Computed values

crystal & symmetry & functional & result \\
\hline
Sr2YMn2GaO7 & Ima2 & r2SCAN+U & d$_{NN}$(Ga–O) 1.82 angstrom; d$_{NN}$(Mn–O) 2.06 angstrom; d$_{NN}$(Y–O) 2.24 angstrom; d$_{NN}$(Sr–O) 2.48 angstrom \\
Sc4Rh2Au & R-3m & DFT-r2SCAN & d$_{NN}$(Sc–Rh) 2.73 angstrom; d$_{NN}$(Sc–Au) 2.85 angstrom \\
PdSnBi & F-43m & r2SCAN+rVV10 & d$_{NN}$(Pd–Bi) 2.87 angstrom; d$_{NN}$(Pd–Sn) 2.87 angstrom \\
Ir$_{2}$ZrIn & I4/mmm & DFT-r2SCAN & d$_{NN}$(Ir–In) 2.83 angstrom; d$_{NN}$(Ir–Zr) 2.83 angstrom \\
Sc3NiPd2Sn3 & P-62m & DFT-r2SCAN & d$_{NN}$(Ni–Sn) 2.63 angstrom; d$_{NN}$(Pd–Sn) 2.77 angstrom; d$_{NN}$(Sc–Pd) 2.89 angstrom \\
Na$_{2}$PbV$_{2}$O$_{7}$ & R32 & DFT-r2SCAN & d$_{NN}$(V–O) 1.69 angstrom; d$_{NN}$(Na–O) 2.25 angstrom; d$_{NN}$(Pb–O) 2.52 angstrom \\
YMg & Cmmm & DFT-r2SCAN & shortest Mg–Mg distance 3.18 angstrom; d$_{NN}$(Y–Mg) 3.18 angstrom \\
Ti$_{6}$RuTe$_{2}$ & P-62m & DFT-r2SCAN & d$_{NN}$(Ti–Ru) 2.50 angstrom; d$_{NN}$(Ti–Te) 2.81 angstrom \\
Ag$_{3}$ReI$_{2}$Cl$_{6}$ & C2/m & r2SCAN+rVV10 & d$_{NN}$(Re–Cl) 2.32 angstrom; d$_{NN}$(Ag–I) 2.74 angstrom; d$_{NN}$(Ag–Cl) 2.81 angstrom \\
IrHBr4 & C2/c & r2SCAN+rVV10 & d$_{NN}$(H–Br) 1.71 angstrom; d$_{NN}$(Ir–Br) 2.49 angstrom \\
SrCaAg3 & Cmcm & DFT-r2SCAN & shortest Ag–Ag distance 2.73 angstrom; d$_{NN}$(Ca–Ag) 3.11 angstrom; d$_{NN}$(Sr–Ag) 3.39 angstrom \\
VPd5Pt2 & Pbam & DFT-r2SCAN & d$_{NN}$(Pd–Pt) 2.68 angstrom; d$_{NN}$(V–Pd) 2.69 angstrom \\
K3Mn2Br2F5 & I4/mmm & r2SCAN+U & d$_{NN}$(Mn–F) 2.07 angstrom; d$_{NN}$(Mn–Br) 2.66 angstrom; d$_{NN}$(K–F) 2.92 angstrom \\
NpSb3S6 & P21/m & r2SCAN+rVV10 & d$_{NN}$(Sb–S) 2.46 angstrom; d$_{NN}$(Np–S) 2.84 angstrom \\
YbAmO$_{4}$ & R-3m & DFT-r2SCAN & d$_{NN}$(Am–O) 2.15 angstrom; d$_{NN}$(Yb–O) 2.32 angstrom \\
Sc$_{4}$Mg$_{3}$Sn & R-3m & DFT-r2SCAN & d$_{NN}$(Sc–Mg) 3.01 angstrom; d$_{NN}$(Sc–Sn) 3.07 angstrom \\
Ti6AuSn & Pm-3 & DFT-r2SCAN & shortest Ti–Ti distance 2.51 angstrom; d$_{NN}$(Ti–Au) 2.87 angstrom; d$_{NN}$(Ti–Sn) 2.90 angstrom \\
vacancy-ordered double perovskite Cs$_{2}$TiBr$_{6}$ & - & r2SCAN+rVV10 & d$_{NN}$(Ti–Br) 2.52 angstrom; d$_{NN}$(Cs–Br) 3.76 angstrom \\
LiLuP$_{2}$S$_{6}$ & C2/c & r2SCAN+rVV10 & d$_{NN}$(P–S) 2.03 angstrom; d$_{NN}$(Li–S) 2.66 angstrom; d$_{NN}$(Lu–S) 2.67 angstrom \\
CaLaPd$_{5}$Sb$_{2}$ & P4/mmm & DFT-r2SCAN & d$_{NN}$(Pd–Sb) 2.58 angstrom; d$_{NN}$(Ca–Pd) 2.91 angstrom; shortest Pd–Pd distance 2.91 angstrom; d$_{NN}$(La–Pd) 3.47 angstrom \\
Sc$_{5}$HfIn$_{6}$ & Immm & DFT-r2SCAN & d$_{NN}$(Sc–In) 3.13 angstrom; d$_{NN}$(Hf–In) 3.14 angstrom \\
CmCoH$_{6}$ & R-3m & DFT-r2SCAN & d$_{NN}$(Co–H) 1.51 angstrom; nearest-neighbour distance d(Cm–H) 2.42 angstrom \\
YbPtSi & Pnma & DFT-r2SCAN & d$_{NN}$(Pt–Si) 2.50 angstrom; d$_{NN}$(Yb–Pt) 2.95 angstrom \\
Ru$_{2}$CuAl$_{3}$ & Cmmm & DFT-r2SCAN & d$_{NN}$(Ru–Al) 2.50 angstrom; d$_{NN}$(Cu–Al) 2.57 angstrom \\
Mg$_{3}$B$_{7}$O$_{13}$F boracite & - & DFT-r2SCAN & d$_{NN}$(B–O) 1.37 angstrom; d$_{NN}$(Mg–O) 2.04 angstrom; d$_{NN}$(Mg–F) 2.09 angstrom \\
BaAgAs & P-6m2 & r2SCAN+rVV10 & d$_{NN}$(Ag–As) 2.65 angstrom; d$_{NN}$(Ba–As) 3.46 angstrom; d$_{NN}$(Ba–Ag) 3.47 angstrom \\
Ru$_{2}$IrO$_{6}$ & P321 & DFT-r2SCAN & d$_{NN}$(Ru–O) 1.96 angstrom; d$_{NN}$(Ir–O) 1.97 angstrom \\
tumchaite (Na$_{2}$ZrSi$_{4}$O$_{11}$·2H$_{2}$O) & - & DFT-r2SCAN & d$_{NN}$(H–O) 0.97 angstrom; d$_{NN}$(Si–O) 1.60 angstrom; d$_{NN}$(Zr–O) 2.07 angstrom; d$_{NN}$(Na–O) 2.35 angstrom \\
Pt$_{6}$B & Fddd & DFT-r2SCAN & d$_{NN}$(Pt–B) 2.04 angstrom \\
Rb$_{4}$KCd$_{3}$F$_{12}$ & Im-3m & DFT-r2SCAN & d$_{NN}$(Cd–F) 2.07 angstrom; d$_{NN}$(K–F) 2.42 angstrom; d$_{NN}$(Rb–F) 3.17 angstrom \\
Ca2MgAgN & P4/mmm & DFT-r2SCAN & d$_{NN}$(Mg–N) 2.12 angstrom; d$_{NN}$(Ca–N) 2.46 angstrom; d$_{NN}$(Ca–Ag) 3.24 angstrom \\
TiV$_{2}$Al & P4/mmm & DFT-r2SCAN & d$_{NN}$(Ti–Al) 2.66 angstrom; shortest V–V distance 2.66 angstrom \\